DFT results

crystal, case, method, remark, result
bare β-Ga2O3(010), "ordered monolayer of the thiol C6H6S (R-SH → RS* + H*, R = phenyl, H* on a surface anion)", rev-vdW-DF2, this kind of calculation missed its lab check, "surface density that minimises the energy per adsorbed molecule (1.46, 2.91 and 4.37 compared) 1.46 molecules/nm²"
bare (111)-oriented nickel surface, "ordered monolayer of the phosphonic acid C11H25O4P (R-PO(OH)2 → RPO3H* + ½ H2, R = 11-hydroxyundecyl)", r2SCAN+rVV10 on rev-vdW-DF2 geometries, this kind of calculation missed its lab check, "surface density that minimises the energy per adsorbed molecule (3.21, 3.85 and 4.81 compared) 3.85 molecules/nm²"
"bare tetragonal SrTiO3(001), SrO-ended", "ordered monolayer of the amine C12H27N (R-NH2 → RNH2*, R = dodecyl)", optB88-vdW on rev-vdW-DF2 geometries, this kind of calculation missed its lab check, grafting density that minimizes the energy per molecule (candidates 3.3 and 4.95) 4.95 molecules/nm²
bare (111)-oriented aluminum surface, "ordered monolayer of the phosphonic acid C4H11O3P (R-PO(OH)2 → RPO3H* + ½ H2, R = butyl)", rev-vdW-DF2, this kind of calculation missed its lab check, "surface density that minimises the energy per adsorbed molecule (3.63, 4.15 and 4.84 compared) 4.15 molecules/nm²"